Computed values

GAM gives Cu substituting for Ag in Y2RuAgC [P4/mmm] (1 in 6) a density of states within about 0.4 eV of the Fermi energy of 0.511 states/eV per atom. HSE06 predicts that a neutral Y vacancy (VY) in PdPt2Y [P4/mmm] (32-atom cell) has a density of states within about 0.4 eV of the Fermi energy of 0.600 states/eV per atom. BLYP+SOC gives Ni2Fe3Mn [C2/m] (remark: doubtful) a density of states within about 0.4 eV of the Fermi energy of 1.134 states/eV per atom, a largest local magnetic moment (spin contribution) of 2.124 μB and a maximum on-site orbital magnetic moment (absolute value) of 0.050 μB. r²SCAN+D3(BJ) predicts that a Nb dopant on a Hf site (NbHf) in ordered Hf0.5Zr0.5N [P-6m2] (1 in 9) has a density of states within about 0.4 eV of the Fermi energy of 0.257 states/eV per atom. r²SCAN+SOC gives a Pd dopant on a Pt site (PdPt) in Ga3PtZr4 [Pmm2] (1 in 4) a density of states within about 0.4 eV of the Fermi energy of 0.648 states/eV per atom. r2SCAN gives a neutral Au vacancy (VAu) in AuPt6Rh [P4/mmm] (32-atom cell) a density of states within about 0.4 eV of the Fermi energy of 1.419 states/eV per atom. LDA predicts that Ag8Sn3 [C2/m] has a density of states within about 0.4 eV of the Fermi energy of 0.312 states/eV per atom. r2SCAN predicts that PbPtAsO6 [P312] has a density of states within about 0.4 eV of the Fermi energy of 0.314 states/eV per atom. HSE06 gives a neutral Pt vacancy (12-fold site) in CoPt4Ni3Si4 [Pm] (24-atom cell) a density of states within about 0.4 eV of the Fermi energy of 0.188 states/eV per atom. PBEsol predicts that a Ta dopant on a Hf site (TaHf) (14-fold site) in CoHf6P2 [P31m] (1 in 18) has a density of states within about 0.4 eV of the Fermi energy of 0.694 states/eV per atom. r²SCAN+rVV10 gives a neutral Sb antisite on the Co site (SbCo) in filled skutterudite SnCo4Sb12 (34-atom cell) a density of states within about 0.4 eV of the Fermi energy of 0.388 states/eV per atom. r2SCAN predicts that an Al dopant on a Fe site (AlFe) (site 5 of 8) in NiCoFe8 [P3m1] (12.5% Al) has a density of states within about 0.4 eV of the Fermi energy of 0.908 states/eV per atom, a spin polarisation near the Fermi level of -63.65 %, a net μ_spin per cell of 19.89 μB and a largest local magnetic moment (spin contribution) of 2.668 μB.